Calculated properties

CSi2N4 (P21/m), (010) surface, 5.5 Å film | HSE06@PBE | conduction band minimum below the vacuum level 3.11 eV
GaAlBi2 (P3m1), (11-20) surface, 6.7 Å film | optB88-vdW | conduction band minimum below the vacuum level 4.24 eV
Zn$_{2}$BaP$_{2}$ (I4/mmm), (101) slab, 11.4 Å film | revPBE | conduction band minimum below the vacuum level 3.92 eV
3R-InCuO$_{2}$, (11$\bar{2}$0) slab, 6.7 Å film | vdW-DF-cx | conduction band minimum below the vacuum level 4.49 eV
B$_{4}$N$_{3}$P (Cm), (010) slab, 6.8 Å film | HSE06@PBE | conduction band minimum below the vacuum level 4.02 eV
LaNaTe$_{2}$ (R$\bar{3}$m), (10$\bar{1}$0) slab, 7.9 Å film | vdW-DF-C09 | conduction band minimum below the vacuum level 3.58 eV
rhombohedral TiCdO$_{3}$, (10$\bar{1}$1) slab, 17.3 Å film | r²SCAN | conduction band minimum below the vacuum level 3.12 eV
Hf$_{6}$Te$_{5}$SeS$_{6}$, ultrathin sheet | HSEsol | conduction band minimum below the vacuum level 4.83 eV